## Sc₃CuZn₃Si₂ (101̄0) surface (space group P6̄2m, #189), 16.6 Å film
r2SCAN+D3(BJ) results
surface energy: 2.06 J/m2

## Hf2TiSe3Te3 (space group P3m1), neutral Se vacancy (site 3 of 3), 36-atom cell, from the pure elements
r2SCAN+D3(BJ) results
formation energy: 4.35 eV

## Y₂Co₂Ga (space group C2/m, #12), Ge_Ga center, 1 in 6
BEEF-vdW results
density of states within about 0.4 eV of the Fermi level: 0.971 states/eV per atom
spin polarisation near the Fermi level: -17.22 %
largest spin moment on one atom: 0.589 μB

## MgAgInSe₃ (space group Cm, #8)
DFT-HSE06 results
shortest distance between two atoms: 2.538 Å

## Ga₂AsBi (space group I4̄2d, #122)
PBEsol+D3(BJ) results
elastic constant C33: 86.36 GPa
elastic constant C44: 40.07 GPa
Poisson's ratio (Hill average): 0.281

## chalcopyrite BeGeN₂ (110) surface, 8.9 Å film
DFT-PBEsol results
surface energy: 2.27 J/m2

## Hg₂Zn₃Te₅ (space group R3m, #160)
Stillinger-Weber (force field) results
lowest optical phonon at the zone centre (negative if imaginary): 23.59 cm⁻¹

## Cd5OS4 (space group I-4m2), (100) surface, 4.1 Å film
DFT-HSE06 results
remark: doubtful: the cells may differ in a second way, such as a distortion that only some of them made, so their differences needn't come from the stated change
electron affinity: 3.74 eV

## K₂PbSSe (010) surface (space group P2₁/m, #11), 10.8 Å film
DFT (LDA) results
calculated smallest direct gap: 1.556 eV

## BaAg₃In (space group I4mm, #107)
DFT-r2SCAN results
formation energy: -0.25 eV/atom

## MgZrPdAg (110) surface (space group F4̄3m, #216), 9.3 Å film
DFT-PBEsol results
calculated band gap: 0.00 eV

## Ta4NiAl (space group P4/mcc), Sn substituting for Al, 1 in 4
DFT-HSE06 results
density of states within about 0.4 eV of the Fermi level: 0.466 states/eV per atom